| crystal | case | theory | remark | result |
|---|---|---|---|---|
| gaseous CrF3 | name: chromium trifluoride | ωB97M-V//ωB97X-D3(BJ) | - | Cr 3d share of the orbital emptied by vertical ionization 77 %; F 2p share of the orbital emptied by vertical ionization 10 %; Cr 4s share of the orbital emptied by vertical ionization 8 %; share of the orbital emptied by vertical ionization that lies outside the free atoms' occupied shells 4 %; root-mean-square radius of the orbital emptied by vertical ionization 1.0 Å |
| gaseous Cr(CO)3 | name: tricarbonylchromium | ωB97M-V//ωB97X-D3(BJ) | a ground state's spin is unsure | Cr 3d share of the orbital emptied by vertical ionization 49 %; C 2p share of the orbital emptied by vertical ionization 28 %; O 2p share of the orbital emptied by vertical ionization 20 %; root-mean-square radius of the orbital emptied by vertical ionization 1.9 Å |
| gaseous CrF4 | name: chromium tetrafluoride | ωB97M-V//ωB97X-D3(BJ) | - | Cr 3d share of the orbital emptied by vertical ionization 58 %; F 2p share of the orbital emptied by vertical ionization 35 %; share of the orbital emptied by vertical ionization that lies outside the free atoms' occupied shells 7 %; root-mean-square radius of the orbital emptied by vertical ionization 1.1 Å |
| gaseous CrCp | name: (cyclopentadienyl)chromium | ωB97M-V//ωB97X-D3(BJ) | - | Cr 3d share of the orbital emptied by vertical ionization 55 %; C 2p share of the orbital emptied by vertical ionization 42 %; root-mean-square radius of the orbital emptied by vertical ionization 1.7 Å |